Calculated properties

W-Mo compound WMo9 (P4/mmm), (110)-oriented surface, film thickness 8.9 Å | DFT (PBEsol) | electron work function: 4.69 eV
lithium copper gallium selenide LiCuGa2Se4 (I-42m), point defect Zn_{Ga}, substitution level 1/10 | PBEsol+D3(BJ) (remark: doubtful: it includes the strain energy of another functional's geometry) | energy of substitution: 0.64 eV
titanium nickel platinum germanide Ti2NiPtGe2 (P-4m2) | r2SCAN+rVV10 | cell volume per atom: 16.1 A^3/atom
Ti3VC2Sb2 (P3m1) | DFT (PBEsol) | lowest zone-center optical phonon frequency (negative if imaginary): 84.01 cm⁻¹
Pt-Ag compound Pt6Ag5 (C2/m) | r2SCAN meta-GGA | lattice parameter a: 14.91 Å | lattice constant b: 2.797 Å | cell parameter along the c axis: 8.480 Å | calculated density: 16.09 g/cc | mean distance to the closest neighbouring atom: 2.747 Å | conventional-cell β: 94.00 deg
Ba-Ca-Zn-In compound BaCaZnIn (F-43m) | r2SCAN meta-GGA | lattice parameter a: 7.982 Å
europium vanadium oxide EuVO4, (001) thin film, around 11 Å in thickness | HSE06 hybrid DFT | E_vac − E_VBM: 8.20 eV
strontium indium phosphide SrInP (Pnma), (100)-oriented surface, film thickness 7.4 Å | DFT-LDA (remark: doubtful) | electron work function: 3.67 eV
orthorhombic perovskite ScAlO3, point defect Ni_{Al}, substitution level 1/8 | HSE06 hybrid DFT | lattice parameter a: 5.221 Å | lattice constant b: 7.247 Å | cell parameter along the c axis: 4.913 Å | doped-site bond distance d_avg, averaged over the 6 nearest neighbours: 1.934 Å | ΔV_atom/V_atom: 0.491 %
MgPSe3, point defect Si_{P} in a sheet, 7.14% Si doping | HSE03 | theoretical widest DOS gap near the Fermi level E_F: 2.709 eV | total spin magnetic moment of the cell: 1 Bohr magnetons | maximum local spin moment: 0.101 Bohr magnetons
Hg3S2F2 (I2_13), point defect O_{F}, 25% O doping | r2SCAN-L | total spin magnetic moment of the cell: 1 Bohr magnetons | maximum local spin moment: 0.537 Bohr magnetons
Fe-Pt compound FePt5 (P-62m) | r2SCAN+rVV10 | net magnetization: 0.90 μB per atom